Calculated properties

With r2SCAN+rVV10 on r2SCAN geometries, we obtain for one impact of a neutral 25 eV H atom on bare (110) face of W (incident perpendicular to a 0 K slab, targeted 0.1 Å from the uppermost W atom, undeflected path passing 0.10 Å from a top W atom and 1.48 Å from one 2.1 Å below the top, at the instant of peak force on the projectile) (remark: not checked against measurements; one trajectory, not a mean; leaves out the loss to the electrons, which may be larger) a potential energy (relative to the slab at rest and the projectile far away) of 24.70 eV.